{"compound": "orthorhombic CuSnSbS4", "space_group": "Imma", "method": "r²SCAN", "remark": "without LO-TO splitting", "highest zone-center phonon [cm⁻¹]": 332}